First-principles data

| crystal | theory | remark | fraction of zinc atoms in 3-fold coordination [%] | fraction of zinc atoms in 4-fold coordination [%] | fraction of zinc atoms in 5-fold coordination [%] | fraction of zinc atoms in 6-fold coordination [%] |
|---|---|---|---|---|---|---|
| amorphous oxide of gallium and zinc, metal atomic ratio 1:1 | r²SCAN | a learned potential made the glass | 2 | 81 | 16 | 1 |
| non-crystalline In-Ga-Zn oxide with In, Ga and Zn in a 2:1:3 molar ratio | r²SCAN | a learned potential made the glass | 2 | 79 | 17 | 1 |
| non-crystalline Al-Sn-Zn oxide with Al, Sn and Zn in a 1:2:4 molar ratio | r²SCAN | a learned potential made the glass; not checked against measurements | 2 | 66 | 30 | 2 |
| amorphous In-Ga-Zn oxide (In:Ga:Zn = 5:1:6) | r²SCAN | a learned potential made the glass | 2 | 75 | 23 | 0 |